DFT results

* rhombohedral Rb₂CaSe₂O₈ (R3̄m), under biaxial strain of -1.5% in the (0001) plane: PET-OMat-S (machine-learned potential) energy relative to the unstrained cell 1.884 meV/atom, mean in-plane stress, positive in tension -1.262 GPa